Calculated properties

Task: estimate the r²SCAN+rVV10 result for the reaction HfCp(NMe2)3 → C11H22HfN3* + H* (by C-H scission; HfCp(NMe2)3 = (cyclopentadienyl)tris(dimethylamido)hafnium) at a full inhibitor layer of trichloro(propyl)silane (bound by Si(nPr)Cl3 → SiC3H7* + 3 Cl*; 1.3 per nm²) on bare (110) face of tungsten (1.48 nm² cell) (remark: the inhibitors move aside, over an unknown barrier).
Answer: Bader charge of the reacting W atom at the transition state 0.24 e, Bader charge of the reacting C atom at the transition state 0.26 e and Bader charge of the reacting H atom at the transition state -0.22 e